DFT results

Calculations on monoclinic AsNbS4 (#8) with PET-OMat-S (machine-learned potential) (remark: doubtful: it includes the strain energy of another functional's geometry) yield a heat of formation of -0.35 eV atom⁻¹.
Calculations on monoclinic GeSi3O8 (#12) with r2SCAN+D3(BJ) yield a heat of formation of -2.66 eV atom⁻¹.
Calculations on zircon-type ScPO4 (I41/amd) with WC (remark: doubtful: it includes the strain energy of another functional's geometry) yield a heat of formation of -2.95 eV atom⁻¹.
With DFT (PBEsol), we obtain for monoclinic AlIn2ScO6 (#8) (remark: doubtful: it includes the strain energy of another functional's geometry) a heat of formation of -2.35 eV atom⁻¹.
With PBE+U, we obtain for triclinic Zr2NiKF11 (#2) a heat of formation of -3.64 eV atom⁻¹.
With DFT (PBE), we obtain for orthorhombic AgMo (#65) a heat of formation of 0.50 eV atom⁻¹.
With MACE-MPA-0 (machine-learned potential), we obtain for trigonal MoTaS2Te2 (#156) (remark: doubtful: it includes the strain energy of another functional's geometry) a heat of formation of -0.57 eV atom⁻¹.
With r2SCAN meta-GGA, we obtain for tetragonal PbHfSr2O6 (#123) a heat of formation of -2.71 eV atom⁻¹.